{"formula": "amorphous SiO2 surface with an OH density of 4.1 nm⁻²", "case": "reaction O-[C5H15N2Si]* + MoO2Cl2 → O-MoOCl2(O[C5H15N2Si])* at a full inhibitor layer of tris(dimethylamino)(methyl)silane (bound by SiMe(NMe2)3 + H* → SiC5H15N2* + C2H7N; 1.4 per nm²), 1.45 nm² supercell, gas pressure 10 Pa", "xc": "transition-state theory on HSE06-D3(BJ)//r2SCAN+rVV10", "remark": "not checked against measurements; a higher saddle may lie on the way; an unconfirmed saddle; one patch of a glass that a learned potential made; other bonds change too; the slab has a lower form; with estimated vibrations", "log10[k(400 °C)/s⁻¹] for the adsorbed precursor state reacting": 7.8}
{"formula": "hydroxylated m-ZrO2(-111) with 4.5 bridging OH/nm²", "case": "reaction O-H* + Ru(chd)(CO)3 → O-Ru(CO)3(chd·H)* (Ru(chd)(CO)3 = tricarbonyl(1,3-cyclohexadiene)ruthenium), 1.33 nm² supercell, gas pressure 10 Pa", "xc": "transition-state theory on optB88-vdW//r2SCAN+rVV10", "remark": "r2SCAN+rVV10 missed its lab check on sticking probabilities; a lower path may exist; with estimated vibrations", "log10[k(250 °C)/s⁻¹] for the adsorbed precursor state reacting": -7.4}